DFT results

## Ca3Al3N5 (P-1), compare: mixture
RPBE results
DFT-RPBE band gap energy E_g: 2.50 eV

## TbPdAs (Pnma, no. 62), compare: elements
RPBE results
remark: 4f levels left out
DFT-RPBE band gap energy E_g: 0.00 eV